BeCN2 (R3m) by r2SCAN meta-GGA → high-frequency dielectric constant ε∞ (r2SCAN) 3.50
InPaF6 (Cmme) by r2SCAN meta-GGA → high-frequency dielectric constant ε∞ (r2SCAN) 3.16
CsRbCl2 (R-3m) by r2SCAN meta-GGA → high-frequency dielectric constant ε∞ (r2SCAN) 2.33
scandium metaphosphate (ScP3O9) (R32) by r2SCAN meta-GGA → high-frequency dielectric constant ε∞ (r2SCAN) 2.14
lithium tetraborate (Li2B4O7) (I41cd) by r2SCAN meta-GGA → high-frequency dielectric constant ε∞ (r2SCAN) 2.51
BaCu2ZrSe4 (C2/m) by r2SCAN meta-GGA → high-frequency dielectric constant ε∞ (r2SCAN) 10.63
K3AuO (Pm-3m) by r2SCAN meta-GGA → high-frequency dielectric constant ε∞ (r2SCAN) 4.36
strontium metaantimonate (SrSb2O6) (P63/mcm) by r2SCAN meta-GGA → high-frequency dielectric constant ε∞ (r2SCAN) 3.22
RbBaBO3 (C2/m) by r2SCAN meta-GGA → high-frequency dielectric constant ε∞ (r2SCAN) 3.01
Y2Hf2O7 (Amm2) by r2SCAN meta-GGA → high-frequency dielectric constant ε∞ (r2SCAN) 4.34
barium tetrafluoroborate (Ba(BF4)2) (C2/m) by r2SCAN meta-GGA → high-frequency dielectric constant ε∞ (r2SCAN) 2.01
Li2Y2CdTe5 (P3m1) by r2SCAN meta-GGA → high-frequency dielectric constant ε∞ (r2SCAN) 7.33
CsTaB2O6 (Pmn21) by r2SCAN meta-GGA → high-frequency dielectric constant ε∞ (r2SCAN) 3.21
RbAuF4 (I4/mcm) by r2SCAN meta-GGA → high-frequency dielectric constant ε∞ (r2SCAN) 2.24
Y4CO2Se2 (R-3m) by r2SCAN meta-GGA → high-frequency dielectric constant ε∞ (r2SCAN) 7.85
lead metagermanate (PbGeO3) (R-3) by r2SCAN meta-GGA → high-frequency dielectric constant ε∞ (r2SCAN) 3.74
NaPF6 (R-3) by r2SCAN meta-GGA → high-frequency dielectric constant ε∞ (r2SCAN) 1.74
Ag2GeS3 (Cmc21) by r2SCAN meta-GGA → high-frequency dielectric constant ε∞ (r2SCAN) 7.19
RbBiF6 (R-3) by r2SCAN meta-GGA → high-frequency dielectric constant ε∞ (r2SCAN) 2.22
yttrium oxyiodide (YOI) (P4/nmm) by r2SCAN meta-GGA → high-frequency dielectric constant ε∞ (r2SCAN) 4.66
HgXe (Pm-3m) by r2SCAN meta-GGA → high-frequency dielectric constant ε∞ (r2SCAN) 3.26
sodium tetrafluoroaluminate (NaAlF4) (Cmcm) by r2SCAN meta-GGA → high-frequency dielectric constant ε∞ (r2SCAN) 1.82
RaCuScSe3 (Cmcm) by r2SCAN meta-GGA → high-frequency dielectric constant ε∞ (r2SCAN) 7.57
Sr3(CN2)NCl (P3m1) by r2SCAN meta-GGA → high-frequency dielectric constant ε∞ (r2SCAN) 3.91
indium sulfide bromide (InSBr) (Pmn21) by r2SCAN meta-GGA → high-frequency dielectric constant ε∞ (r2SCAN) 4.23
Ca2ZnN2 (I4/mmm) by r2SCAN meta-GGA → high-frequency dielectric constant ε∞ (r2SCAN) 5.73
boron nitride (BN) (R3m) by r2SCAN meta-GGA → high-frequency dielectric constant ε∞ (r2SCAN) 4.47 [measured: BN (cubic): electronic permittivity 4.5 (polycrystal, 298 K, hot-pressed compact of crystallites, infrared reflectivity oscillator analysis)]
TlGaO2 (P212121) by r2SCAN meta-GGA → high-frequency dielectric constant ε∞ (r2SCAN) 5.10
Ca2CuZn2P3 (P63/mmc) by r2SCAN meta-GGA → high-frequency dielectric constant ε∞ (r2SCAN) 10.30
elpasolite Rb2NaYF6 by r2SCAN meta-GGA → high-frequency dielectric constant ε∞ (r2SCAN) 2.06
FLiBe (Li2BeF4) (Fd-3m) by r2SCAN meta-GGA → high-frequency dielectric constant ε∞ (r2SCAN) 2.01
AgBS3 (Cc) by r2SCAN meta-GGA → high-frequency dielectric constant ε∞ (r2SCAN) 6.35